Crystal & System & Functional & Remark & Result \\
\hline
Σ9 (110) twist grain boundary in fcc Rh & - & PBEsol + Landauer transport & the same calculation in r2SCAN missed its lab check & resistance-area product 0.420 fΩ m²; average probability of electron reflection 49.1 %; area-normalized Landauer conductance 1.170 ×10¹⁵ S/m² \\
Al-terminated θ-CuAl2(110) / about 10 Å of melt-quenched TiN / Al-terminated θ-CuAl2(110) junction & best of 3 small samples by total energy, bottom/middle/top order, close-packed rows ∥ close-packed rows & LAK + Landauer transport & the same calculation in r2SCAN missed its lab check on sharp joins of pure metals; a learned potential made the glass & resistance-area product 5.26 fΩ m²; average probability of electron reflection 82.1 %; area-normalized Landauer conductance 0.1563 ×10¹⁵ S/m² \\
the Σ33 (714)[11-2] symmetric tilt grain boundary in fcc Al & - & r2SCAN + Landauer transport & this method missed its lab check & resistance-area product 0.389 fΩ m²; average probability of electron reflection 35.3 %; area-normalized Landauer conductance 0.9074 ×10¹⁵ S/m² \\
Ni-rich anti-phase boundary on the (1 1 1) plane with translation vector 1/2[1 $\bar{1}$ 1] in NiAl (CsCl structure) & - & r2SCAN + Landauer transport & this method missed its lab check on pure metals' clean boundaries & resistance-area product 0.284 fΩ m²; average probability of electron reflection 23.4 %; area-normalized Landauer conductance 0.8257 ×10¹⁵ S/m² \\
bcc Mo(110) / D023 Al3Zr(114) junction & lower crystal first, 16:2 ratio of surface cells, max. strain 1.9%, 15° between close-packed directions of adjacent crystals & LAK + Landauer transport & the same calculation in r2SCAN missed its lab check on sharp joins of pure metals; an idealized interface & resistance-area product 2.13 fΩ m²; mean reflection coefficient for electrons arriving from the bottom Mo layer 76.5 %; averaged electron reflection probability from the overlying Al$_3$Zr side 32.9 %; area-normalized Landauer conductance 0.2563 ×10¹⁵ S/m² \\
CsCl-type RhAl(110) / 4 atomic planes of rock-salt TiN(001) / CsCl-type RhAl(110) junction & stack listed bottom to top, 7:10:7 surface unit cells, maximum strain 1%, twist between close-packed rows of successive crystals 9° then 9° & LAK + Landauer transport & the same calculation in r2SCAN missed its lab check on sharp joins of pure metals; an idealized interface & resistance-area product 7.29 fΩ m²; average probability of electron reflection 74.0 %; area-normalized Landauer conductance 0.1014 ×10¹⁵ S/m² \\
the C40 VSi2(0001) / 7 atomic planes of Ta-terminated rock-salt TaN(111) / C40 VSi2(0001) junction & listed from the bottom up, matched at 3:7:3 surface cells, strained by up to 3.1%, each crystal's close-packed rows turned from the last one's by 18° then 18° & PBEsol + Landauer transport & the same calculation in r2SCAN missed its lab check on sharp joins of pure metals; an idealized interface & resistance-area product 4.82 fΩ m²; average probability of electron reflection 66.1 %; area-normalized Landauer conductance 0.1372 ×10¹⁵ S/m² \\
asymmetric 35.4° grain boundary (1 -4 1)/(-11 -4 5) (Σ27) in fcc Ag & - & LAK + Landauer transport & the same calculation in r2SCAN missed its lab check & resistance-area product 0.152 fΩ m²; mean electron reflectivity seen from the (1 $\bar{4}$ 1) grain 11.9 %; mean electron reflectivity seen from the ($\bar{1}$1 $\bar{4}$ 5) grain 11.6 %; area-normalized Landauer conductance 0.7711 ×10¹⁵ S/m² \\
the bcc Mo(110) / 44.3 O atoms per nm² / bcc W(110) junction & listed from the bottom up, strained by up to 0.3%, close-packed rows parallel & PBEsol + Landauer transport & the same calculation in r2SCAN missed its lab check on sharp joins of pure metals; an idealized interface; its magnetic state is unsure; a lower structure may exist & resistance-area product 6.70 fΩ m²; mean reflection coefficient for electrons arriving from the bottom Mo layer 89.1 %; mean probability of electron backscattering into the upper W for incidence from that side 85.3 %; area-normalized Landauer conductance 0.1301 ×10¹⁵ S/m² \\
S at 7 atoms per nm² sandwiched between hcp Ru(0001) leads & bottom-to-top order, close-packed directions parallel & r2SCAN + Landauer transport & this method missed its lab check on sharp joins of pure metals; an idealized interface; a lower structure may exist & resistance-area product 0.772 fΩ m²; average probability of electron reflection 56.7 %; area-normalized Landauer conductance 0.7347 ×10¹⁵ S/m² \\
Σ17 (223)[1-10] symmetric tilt grain boundary in rock-salt HfN & - & PBEsol + Landauer transport & the same calculation in r2SCAN missed its lab check on pure metals' clean boundaries; a lower structure may exist & resistance-area product 2.87 fΩ m²; average probability of electron reflection 77.3 %; area-normalized Landauer conductance 0.2691 ×10¹⁵ S/m² \\
hcp Ru(0001) / B20 PtAl(001) junction & lower crystal first, 15:4 ratio of surface cells, max. strain 1%, 7° between close-packed directions of adjacent crystals & LAK + Landauer transport & the same calculation in r2SCAN missed its lab check on sharp joins of pure metals; an idealized interface; sensitive to the cell, as the crystal has few channels & resistance-area product 8.60 fΩ m²; mean reflection coefficient for electrons arriving from the bottom Ru layer 94.9 %; averaged electron reflection probability from the overlying PtAl side 54.7 %; area-normalized Landauer conductance 0.08696 ×10¹⁵ S/m² \\
asymmetric 54.0° grain boundary (-2 -11 8)/(-4 -1 2) (Σ63) in fcc Ir & - & r2SCAN + Landauer transport & this method missed its lab check; a lower structure may exist & resistance-area product 0.629 fΩ m²; average probability of electron reflection 56.0 %; area-normalized Landauer conductance 0.8911 ×10¹⁵ S/m² \\
the bcc Mo(110) / 4 atomic planes of Mo2N (fcc metal with ordered N in half of its octahedral holes)(001) / bcc Mo(110) junction & listed from the bottom up, matched at 8:3:8 surface cells, strained by up to 3.2%, each crystal's close-packed rows turned from the last one's by 8° then 8° & PBEsol + Landauer transport & the same calculation in r2SCAN missed its lab check on sharp joins of pure metals; an idealized interface; a layer is distorted or partly rebuilt; a lower structure may exist & resistance-area product 2.15 fΩ m²; average probability of electron reflection 72.2 %; area-normalized Landauer conductance 0.3358 ×10¹⁵ S/m² \\
Σ67 (337)[1-10] symmetric tilt grain boundary in fluorite NiSi2 & - & LAK + Landauer transport & the same calculation in r2SCAN missed its lab check on pure metals' clean boundaries; a lower structure may exist; may depend on the cell's size & resistance-area product 2.92 fΩ m²; average probability of electron reflection 60.8 %; area-normalized Landauer conductance 0.2080 ×10¹⁵ S/m² \\
interface formed by the (0001) surface of hcp osmium and the (111) surface of fcc iridium & layers bottom-up, max. strain 0.4%, close-packed directions parallel & PBEsol + SOC + Landauer transport & the same calculation in r2SCAN missed its lab check; an idealized interface & resistance-area product 0.347 fΩ m²; mean reflection coefficient for electrons arriving from the bottom Os layer 26.5 %; mean probability of electron backscattering into the upper Ir for incidence from that side 43.6 %; area-normalized Landauer conductance 1.010 ×10¹⁵ S/m² \\